ordered Mg0.25Hg0.75Te [Pmn2_1, No. 31], neutral tellurium vacancy (site 1 of 3), 32-atom supercell by DFT (PBEsol) -> calculated maximum gap around the Fermi energy 0.528 eV, calculated HOMO-LUMO energy gap ΔE_HL 0.528 eV
RbBr (rubidium bromide) [R3m, No. 160] by HSE06 hybrid DFT -> calculated band gap 5.2 eV [experimental value: RbBr (rocksalt, Fm-3m): band gap 7.4 eV]
Hg2MgTe3 (100) [Cmc2_1, No. 36], film 20.6 angstroms in thickness by HSE06 hybrid DFT -> ionization potential 5.7 eV
Zn3Ca5 [Fmmm, No. 69], gallium on the zinc site (site 2 of 3), 1-in-12 replacement by r2SCAN meta-GGA -> cell parameter a 10.92 Å, length of lattice vector b 10.94 Å, c lattice constant 15.78 Å, average distance from the dopant site to its nearest neighbor 2.508 Å, lattice volume change on a per-atom basis -0.025 %
CoNi2Cu [R-3m], (11-20) surface, 6.2 Å film by r2SCAN meta-GGA -> magnetization M 0.9 μB per atom
FeIr2Pd [R3m], (11-20) surface, 8.1 Å film by HSE06 hybrid DFT -> magnetization M 0.8 μB per atom
Sr4GeTeI2 [P2/m] by r2SCAN meta-GGA -> cell parameter a 8.304 Å, length of lattice vector b 4.743 Å, c lattice constant 8.371 Å
Zr3HfO [R-3m, No. 166], nitrogen on the oxygen site, 1-in-7 replacement by SevenNet-0 (machine-learned potential) -> substitutional energy 1.7 eV
ZnNi2Y (001) [Pmma, No. 51], film 19.6 angstroms in thickness by r2SCAN+rVV10 -> workfunction 3.6 eV
Sr2AgGa [P21/m], neutral Sr vacancy (next to 4 Ag and 3 Ga), 32-atom cell by r2SCAN meta-GGA -> D(E) averaged from about 0.4 eV below to about 0.4 eV above E_F 0.683 states/eV per atom
RhTa4 [I4/m, No. 87] by HSE06 hybrid DFT -> D(E) averaged from about 0.2 eV below to about 0.2 eV above E_F 0.522 states/eV per atom
Al5IrFe4 (110) [P4/mmm, No. 123], film 6.1 angstroms in thickness by HSE06 hybrid DFT (remark: doubtful) -> workfunction 4.7 eV
Ag4Cu, (001) film, about 9 Å thick ({111} on the underlying cubic axes), with Li for the outermost Ag by HSE06 hybrid DFT -> calculated band gap 0.0 eV
HgSnS [P21/m] by DFT (PBEsol) -> Voigt–Reuss–Hill shear modulus 7.84 GPa, E_VRH 21.11 GPa, Poisson's ratio (Voigt–Reuss–Hill average) 0.346, polycrystalline P-wave velocity 2.111 km s⁻¹, aggregate shear-wave velocity V_S 1.024 km s⁻¹, Θ_D (elastic) 115.7 K
TcCl3 [R-3m], Te substituting for Cl (site 2 of 3), 1 in 18 by rVV10 (remark: doubtful: it relaxed to a cell whose proportions differ from the given one's by over 8%) -> total spin moment m_s of the cell 1 μB, maximum atom-resolved spin moment 0.502 μB
Al2Mo4WTa (11-20) [R-3m, No. 166], film 11.1 angstroms in thickness by DFT (PBEsol) -> surface energy per unit area 2.5 J/m²